{"formula": "Ti2Pt2PbSi", "sg": "R3m", "xc": "revTPSS", "calculated lowest direct band-gap energy E_dir [eV]": 1.025}
{"formula": "SiSSe", "sg": "C2/m", "xc": "r2SCAN+D3(BJ)", "remark": "without LO-TO splitting", "highest optical phonon frequency at Γ [cm-1]": 577}
{"formula": "Fe2Pd2Al", "sg": "R-3m", "xc": "HISS", "calculated band gap [eV]": 0.00}
{"formula": "ordered GeS0.25Se0.25Te0.5", "sg": "Pm", "xc": "hybrid DFT (HSE06)", "calculated band gap [eV]": 1.09}
{"formula": "RbMgBi", "sg": "P4/nmm", "case": "-1.5% (110) biaxial strain", "xc": "PET-OMat-S (machine-learned potential)", "strain energy [meV per atom]": 1.978, "average in-plane stress (tensile positive) [GPa]": -0.595}
{"formula": "Be3Cd3Se2Te4", "sg": "P3m1", "xc": "hybrid DFT (HSE06)", "volume per atom [Å³ per atom]": 26.6}
{"formula": "HgSnSTe", "sg": "C2/m", "case": "lattice parameters set to PbSnSTe values", "xc": "DFT-PBEsol", "lowest zone-center optical phonon frequency (negative if imaginary) [cm-1]": -56.34}
{"formula": "ordered Si0.375Ge0.625", "sg": "Pmm2", "xc": "GFN1-xTB (tight binding)", "volume per atom [Å³ per atom]": 23.4}
{"formula": "ZrS3", "sg": "P21/m", "xc": "GFN1-xTB (tight binding)", "remark": "doubtful: it relaxed to a cell whose proportions differ from the given one's by over 8%", "calculated band gap [eV]": 1.03, "experiment": "optical gap 2.17 eV (monoclinic, single crystal, optical transmission)"}
{"formula": "TiIn", "sg": "P21/m", "xc": "hybrid DFT (HSE06)", "density of states within about 0.2 eV of the Fermi energy [states/eV per atom]": 0.666}
{"formula": "LiHTe", "sg": "Ama2", "xc": "optPBE-vdW", "E_form [eV/atom]": -0.43}
{"formula": "W2CoIr3", "sg": "R-3m", "xc": "MS-PBEl", "remark": "not the ground state", "E_form [eV/atom]": 0.12}